Computed values

DFT-HSE06 predicts that a substitutional nitrogen impurity (N_O) in amorphous InGaZnO4 prepared by melt quenching at 3 K/ps (O site, original bond lengths 1.85 Å (Ga) and 2.03, 2.07, 2.09 Å (Zn)) (remark: a learned potential made the glass; not checked against measurements, and a related check on crystals missed; one site in one model) has a reaction energy of filling the O vacancy (negative if favourable) (from ½N2, charge 0 when empty and -1 when filled, Fermi level at the conduction band minimum) of -0.37 eV and a reaction energy of filling the O vacancy (negative if favourable) (from ½N2, charge +2 when empty and -1 when filled, Fermi level at the conduction band minimum) of 0.01 eV.
PBE0-D3(BJ) on r²SCAN+rVV10 geometries gives the reaction Si-O + H2S → Si-SH + H-O of one molecule with one Si-O bond in amorphous SiO2 (at one 1.62 Å bond picked as typical, with the attacked Si bonded to 4 O, and the leaving O to 2 Si at an angle of 128° to the bond) (remark: not checked against measurements; a learned potential made the glass) an energy of the molecule beside the bond before it reacts (relative to the free gas and the empty glass) of 0.48 eV.
one-shot HSE06 on r²SCAN+rVV10 orbitals and geometries gives a free-standing (111) film of 2 cation layers cut from polar orthorhombic (Pca21) HfO2 (polar axis c, with 4 H2O taken up on each face per 45 Å² cell) (remark: not checked against measurements) an energy of the crystal that it was cut from relative to the bulk monoclinic (P21/c) phase of 71.9 meV per cation.
rev-vdW-DF2 gives atomic H adsorbed on Ru(0001) precovered with 2.0 tmm per nm² (1.02 nm² cell, tmm: trimethylenemethane) a net Bader charge on the adsorbate of -0.27 e, a work function change on adsorption of 0.00 eV and a highest harmonic wavenumber of the adsorbate of 1096 cm-1.